When Pt3Cd (P4/mmm) is calculated with PBEsol, the stiffness matrix element C13 is 187.4 GPa, the stiffness matrix element C33 is 292.3 GPa, the stiffness matrix element C44 is 72.73 GPa, the directionally averaged bare plasma frequency is 6.107 eV, the Drude ħω_p (ab-plane component) is 6.916 eV and the Drude plasma energy ħω_p along the c axis is 4.026 eV.

We ran LDA on LaTeF (#187) and found that its stiffness matrix element C13 is 43.89 GPa, its stiffness matrix element C33 is 132.4 GPa, its stiffness matrix element C44 is 46.45 GPa, its Poisson's ratio (Voigt–Reuss–Hill average) is 0.274, its polycrystalline longitudinal elastic wave velocity vl is 4.529 km s⁻¹ and its transverse sound velocity vt of the polycrystalline aggregate is 2.527 km s⁻¹.

We ran PBEsol on LuSc2Ga2N5 (#166) and found that its stiffness matrix element C13 is 102.4 GPa, its stiffness matrix element C33 is 409.4 GPa, its stiffness matrix element C44 is 83.72 GPa, its Poisson's ratio (Voigt–Reuss–Hill average) is 0.299, its polycrystalline longitudinal elastic wave velocity vl is 6.842 km s⁻¹ and its transverse sound velocity vt of the polycrystalline aggregate is 3.663 km s⁻¹.

When Mo2WAl (#123) is calculated with r2SCAN, the stiffness matrix element C13 is 189.6 GPa, the stiffness matrix element C33 is 350.5 GPa, the stiffness matrix element C44 is 91.23 GPa, the Poisson's ratio (Voigt–Reuss–Hill average) is 0.337, the polycrystalline longitudinal elastic wave velocity vl is 5.699 km s⁻¹ and the transverse sound velocity vt of the polycrystalline aggregate is 2.824 km s⁻¹.

When Ba3SSe2 (P-3m1) is calculated with r2SCAN, the stiffness matrix element C13 is 29.27 GPa, the stiffness matrix element C33 is 63.61 GPa, the stiffness matrix element C44 is 31.24 GPa, the Poisson's ratio (Voigt–Reuss–Hill average) is 0.256, the polycrystalline longitudinal elastic wave velocity vl is 3.928 km s⁻¹ and the transverse sound velocity vt of the polycrystalline aggregate is 2.251 km s⁻¹.

When Ag2TeI6 (#148) is calculated with rVV10, the stiffness matrix element C13 is 15.08 GPa, the stiffness matrix element C33 is 27.67 GPa, the stiffness matrix element C44 is 7.73 GPa and the Poisson's ratio (Voigt–Reuss–Hill average) is 0.331.

We ran LDA on ZnSiN2 (R3m) and found that its stiffness matrix element C13 is 106.7 GPa, its stiffness matrix element C33 is 401.9 GPa, its stiffness matrix element C44 is 76.36 GPa, its Poisson's ratio (Voigt–Reuss–Hill average) is 0.295, its polycrystalline longitudinal elastic wave velocity vl is 8.065 km s⁻¹ and its transverse sound velocity vt of the polycrystalline aggregate is 4.347 km s⁻¹.

When BaYSe2F (#123) is calculated with PBEsol, the stiffness matrix element C13 is 16.87 GPa, the stiffness matrix element C33 is 159.0 GPa, the stiffness matrix element C44 is 19.20 GPa, the Poisson's ratio (Voigt–Reuss–Hill average) is 0.269, the polycrystalline longitudinal elastic wave velocity vl is 4.528 km s⁻¹ and the transverse sound velocity vt of the polycrystalline aggregate is 2.546 km s⁻¹.

We ran PBEsol on Cu2InBSe4 (#82) and found that its stiffness matrix element C13 is 64.80 GPa, its stiffness matrix element C33 is 107.3 GPa, its stiffness matrix element C44 is 40.78 GPa, its Poisson's ratio (Voigt–Reuss–Hill average) is 0.323, its polycrystalline longitudinal elastic wave velocity vl is 4.512 km s⁻¹ and its transverse sound velocity vt of the polycrystalline aggregate is 2.308 km s⁻¹.

When RbIrTe2 (#194) is calculated with PBEsol, the stiffness matrix element C13 is 27.67 GPa, the stiffness matrix element C33 is 52.67 GPa, the stiffness matrix element C44 is 19.91 GPa, the Poisson's ratio (Voigt–Reuss–Hill average) is 0.278, the polycrystalline longitudinal elastic wave velocity vl is 3.252 km s⁻¹ and the transverse sound velocity vt of the polycrystalline aggregate is 1.803 km s⁻¹.

We ran PBEsol on NbRu2Cu (#123) and found that its stiffness matrix element C13 is 225.9 GPa, its stiffness matrix element C33 is 332.2 GPa, its stiffness matrix element C44 is 153.9 GPa, its directionally averaged bare plasma frequency is 5.537 eV, its Drude ħω_p (ab-plane component) is 5.830 eV and its Drude plasma energy ħω_p along the c axis is 4.900 eV.

When La2BCl (#166) is calculated with HSE06, the stiffness matrix element C13 is 27.22 GPa, the stiffness matrix element C33 is 56.87 GPa, the stiffness matrix element C44 is 28.39 GPa, the Poisson's ratio (Voigt–Reuss–Hill average) is 0.259, the polycrystalline longitudinal elastic wave velocity vl is 3.949 km s⁻¹ and the transverse sound velocity vt of the polycrystalline aggregate is 2.252 km s⁻¹.

When WRu2Ge (P4/mmm) is calculated with HSE06, the stiffness matrix element C13 is 224.9 GPa, the stiffness matrix element C33 is 447.9 GPa, the stiffness matrix element C44 is 100.4 GPa, the Poisson's ratio (Voigt–Reuss–Hill average) is 0.319, the polycrystalline longitudinal elastic wave velocity vl is 5.839 km s⁻¹ and the transverse sound velocity vt of the polycrystalline aggregate is 3.008 km s⁻¹.

We ran PBEsol on PbZnSSe (#156) and found that its stiffness matrix element C13 is 38.97 GPa, its stiffness matrix element C33 is 83.09 GPa, its stiffness matrix element C44 is 23.36 GPa, its Poisson's ratio (Voigt–Reuss–Hill average) is 0.317, its polycrystalline longitudinal elastic wave velocity vl is 3.617 km s⁻¹ and its transverse sound velocity vt of the polycrystalline aggregate is 1.871 km s⁻¹.

We ran rVV10 on CaInSCl (#160) and found that its stiffness matrix element C13 is 14.59 GPa, its stiffness matrix element C33 is 31.72 GPa, its stiffness matrix element C44 is 8.19 GPa and its Poisson's ratio (Voigt–Reuss–Hill average) is 0.295.

When Al7P3As4 (#160) is calculated with PBEsol, the stiffness matrix element C13 is 41.55 GPa, the stiffness matrix element C33 is 151.5 GPa, the stiffness matrix element C44 is 36.95 GPa, the Poisson's ratio (Voigt–Reuss–Hill average) is 0.272, the theoretical Vickers hardness (Hv, empirical model) is 6.349 GPa and the polycrystalline longitudinal elastic wave velocity vl is 6.512 km s⁻¹.

We ran LDA on YHBrI (R3m) and found that its stiffness matrix element C13 is 10.45 GPa, its stiffness matrix element C33 is 40.15 GPa, its stiffness matrix element C44 is 9.58 GPa and its Poisson's ratio (Voigt–Reuss–Hill average) is 0.241.

When AgCu2Al (#123) is calculated with PBEsol, the stiffness matrix element C13 is 134.3 GPa, the stiffness matrix element C33 is 151.5 GPa, the stiffness matrix element C44 is 90.74 GPa, the Poisson's ratio (Voigt–Reuss–Hill average) is 0.367, the polycrystalline longitudinal elastic wave velocity vl is 4.864 km s⁻¹ and the transverse sound velocity vt of the polycrystalline aggregate is 2.231 km s⁻¹.

We ran LDA on HfZr2Cu (#123) and found that its stiffness matrix element C13 is 104.8 GPa, its stiffness matrix element C33 is 164.5 GPa, its stiffness matrix element C44 is 68.49 GPa, its Poisson's ratio (Voigt–Reuss–Hill average) is 0.323, its polycrystalline longitudinal elastic wave velocity vl is 4.500 km s⁻¹ and its transverse sound velocity vt of the polycrystalline aggregate is 2.300 km s⁻¹.

We ran rev-vdW-DF2 on AsSeCl (#156) and found that its stiffness matrix element C13 is 13.74 GPa, its stiffness matrix element C33 is 33.58 GPa, its stiffness matrix element C44 is 11.97 GPa and its Poisson's ratio (Voigt–Reuss–Hill average) is 0.249.

We ran PBEsol on Ti2Rh (#139) and found that its stiffness matrix element C13 is 124.5 GPa, its stiffness matrix element C33 is 253.1 GPa, its stiffness matrix element C44 is 105.0 GPa, its Poisson's ratio (Voigt–Reuss–Hill average) is 0.280, its polycrystalline longitudinal elastic wave velocity vl is 6.340 km s⁻¹ and its transverse sound velocity vt of the polycrystalline aggregate is 3.505 km s⁻¹.

When Ti4Ni4In2SbAs (I-4) is calculated with PBEsol, the stiffness matrix element C13 is 90.93 GPa, the stiffness matrix element C33 is 239.8 GPa, the stiffness matrix element C44 is 70.35 GPa, the Poisson's ratio (Voigt–Reuss–Hill average) is 0.278, the polycrystalline longitudinal elastic wave velocity vl is 5.722 km s⁻¹ and the transverse sound velocity vt of the polycrystalline aggregate is 3.174 km s⁻¹.

We ran HSE06 on GaB2P2Sb (#156) and found that its stiffness matrix element C13 is 42.93 GPa, its stiffness matrix element C33 is 275.8 GPa, its stiffness matrix element C44 is 80.40 GPa, its Poisson's ratio (Voigt–Reuss–Hill average) is 0.188, its theoretical Vickers hardness (Hv, empirical model) is 13.31 GPa and its polycrystalline longitudinal elastic wave velocity vl is 7.066 km s⁻¹.

We ran r2SCAN on SnSi4C5 (I-4) and found that its stiffness matrix element C13 is 126.7 GPa, its stiffness matrix element C33 is 369.8 GPa, its stiffness matrix element C44 is 223.0 GPa, its Poisson's ratio (Voigt–Reuss–Hill average) is 0.172, its theoretical Vickers hardness (Hv, empirical model) is 26.19 GPa and its polycrystalline longitudinal elastic wave velocity vl is 10.11 km s⁻¹.

When MoRh2Zn (P4/mmm) is calculated with vdW-DF2, the stiffness matrix element C13 is 120.0 GPa, the stiffness matrix element C33 is 204.8 GPa, the stiffness matrix element C44 is 87.67 GPa, the Poisson's ratio (Voigt–Reuss–Hill average) is 0.292, the polycrystalline longitudinal elastic wave velocity vl is 5.189 km s⁻¹ and the transverse sound velocity vt of the polycrystalline aggregate is 2.812 km s⁻¹.

When RbLiCdO2 (P3m1) is calculated with PBEsol, the stiffness matrix element C13 is 46.11 GPa, the stiffness matrix element C33 is 120.5 GPa, the stiffness matrix element C44 is 32.69 GPa, the Poisson's ratio (Voigt–Reuss–Hill average) is 0.290, the polycrystalline longitudinal elastic wave velocity vl is 4.462 km s⁻¹ and the transverse sound velocity vt of the polycrystalline aggregate is 2.427 km s⁻¹.

We ran HISS on Mg5O2Te3 (#119) and found that its stiffness matrix element C13 is 35.83 GPa, its stiffness matrix element C33 is 113.2 GPa, its stiffness matrix element C44 is 4.04 GPa and its Poisson's ratio (Voigt–Reuss–Hill average) is 0.387.

When Sr2K2NiO2S2 (#139) is calculated with PBEsol, the stiffness matrix element C13 is 29.27 GPa, the stiffness matrix element C33 is 99.96 GPa, the stiffness matrix element C44 is 27.12 GPa, the maximum site-projected spin moment is 0.784 μ_B, the Poisson's ratio (Voigt–Reuss–Hill average) is 0.290 and the polycrystalline longitudinal elastic wave velocity vl is 4.945 km s⁻¹.

We ran PBEsol on LaMn2Ga2 (#139) (remark: not the ground state) and found that its stiffness matrix element C13 is 70.81 GPa, its stiffness matrix element C33 is 109.2 GPa, its stiffness matrix element C44 is 48.34 GPa, its maximum site-projected spin moment is 2.640 μ_B, its Poisson's ratio (Voigt–Reuss–Hill average) is 0.334 and its polycrystalline longitudinal elastic wave velocity vl is 4.229 km s⁻¹.

When Sc2SeP (#166) is calculated with PBEsol, the stiffness matrix element C13 is 62.90 GPa, the stiffness matrix element C33 is 158.8 GPa, the stiffness matrix element C44 is 79.26 GPa, the directionally averaged bare plasma frequency is 4.574 eV, the Drude ħω_p (ab-plane component) is 4.964 eV and the Drude plasma energy ħω_p along the c axis is 3.673 eV.

When LiBa2AgP2 (#187) is calculated with PBEsol, the stiffness matrix element C13 is 29.43 GPa, the stiffness matrix element C33 is 75.01 GPa, the stiffness matrix element C44 is 32.78 GPa, the Poisson's ratio (Voigt–Reuss–Hill average) is 0.227, the polycrystalline longitudinal elastic wave velocity vl is 4.385 km s⁻¹ and the transverse sound velocity vt of the polycrystalline aggregate is 2.605 km s⁻¹.

When Ca4As2HBr (R-3m) is calculated with PBEsol, the stiffness matrix element C13 is 23.79 GPa, the stiffness matrix element C33 is 29.61 GPa, the stiffness matrix element C44 is 23.56 GPa, the Poisson's ratio (Voigt–Reuss–Hill average) is 0.264, the polycrystalline longitudinal elastic wave velocity vl is 4.096 km s⁻¹ and the transverse sound velocity vt of the polycrystalline aggregate is 2.318 km s⁻¹.